Computed values

Q: What does LDA on r2SCAN+rVV10 geometries give for a substrate-free Hf0.5Zr0.5O2 film 6 cation layers thick, cut parallel to the (010) plane of the non-polar Pbcn crystal (cations ordered in alternating Hf and Zr planes, 1 H2O added to each face of the 26 Å² surface cell, Miller indices for a 4.9 × 5.7 × 5.2 Å cell) (remark: the same calculation in r2SCAN+rVV10 missed its lab check; it may have no barrier to the lower form; only metastable)?
A: The surface energy γ (mean of both faces, relative to the crystal and free H2O at 0 K) is 0.53 J/m² and the reaction energy per H2O taken up by the bare film (negative if exothermic) is -1.608 eV.

Task: estimate the LDA on r2SCAN+rVV10 geometries result for an unsupported 6-cation-layer ZrO2 (001) slab cleaved from the antipolar Pbca phase (bare slab, Miller indices for a 10.1 × 5.3 × 5.1 Å cell) (remark: not checked against measurements).
Answer: surface energy γ (mean of both faces) 1.93 J/m², energy with respect to the bulk monoclinic (P21/c) phase 558.6 meV per cation, polymorph energy of the bulk from which the slab was cut, measured from the monoclinic (P21/c) bulk 26.4 meV per cation and size of the vacuum-level shift from one face to the other 0.00 eV

Q: What does optB88-vdW//rev-vdW-DF2 give for a (011) slab of PtSi (Pnma, #62) (outer planes as cut: Pt2/Pt2/Si2/Si2 at depths of 0.0/0.4/1.2/2.2 Å, axes: 5.7 × 3.6 × 6.0 Å) (remark: not checked against measurements)?
A: The surface energy γ (at mid-range chemical potentials) is 1.65 J/m².

Task: estimate the r2SCAN+rVV10 result for a polar o-phase (Pca21) HfO2 (101) film with 8 layers of metal ions and vacuum on both sides (polar along c, added OH⁻/H⁺ ion pairs at 1 per 36 Å² cell, anion on the positive face and cation on the negative) (remark: not checked against measurements).
Answer: surface energy γ (mean of both faces, relative to the crystal and free H2O at 0 K) 1.55 J/m², energy measured from the monoclinic (P21/c) bulk and a reservoir of free H2O at 0 K 485.4 meV per cation, polymorph energy of the bulk from which the slab was cut, measured from the monoclinic (P21/c) bulk 44.8 meV per cation and ΔE_rxn per pair of charges added to the faces (clean-slab reference, H2O consumed, exothermic if negative) -3.717 eV